DFT results

Compound; Symmetry; System; Method; Remark; Result
tetragonal NbHf2Ge2(211); P4/mbm; -; r²SCAN; -; O adsorption energy (r2SCAN) -3.30 eV
monoclinic FeGe(100); C2/m; -; r²SCAN; -; O adsorption energy (r2SCAN) 0.303 eV
cubic Co3Mn(110); Fm-3m; -; r²SCAN; -; O adsorption energy (r2SCAN) -0.913 eV
orthorhombic Ni4Sr3Ge4; Immm; -; r²SCAN; -; O adsorption energy (r2SCAN) -1.35 eV
CrB-type NiB(111); -; -; r²SCAN; -; "O adsorption energy (r2SCAN) -0.53 eV; C adsorption energy (r2SCAN) 3.09 eV; r2SCAN-calculated ΔΔE_ads(C − O) 3.62 eV"
C15 Ir2Th(100); -; slab: large; r²SCAN; -; "O adsorption energy (r2SCAN) -2.16 eV; ΔE_CO* (r2SCAN) -3.34 eV; E_ads(O) − E_ads(CO) (r²SCAN) 1.18 eV"
orthorhombic Fe2Hf3Si3(010); Cmcm; -; r²SCAN; -; O adsorption energy (r2SCAN) -1.888 eV
orthorhombic Rh20Ca7B14; Fmmm; -; r²SCAN; −1.88 eV and −2.01 eV on other faces; O adsorption energy (r2SCAN) -1.49 eV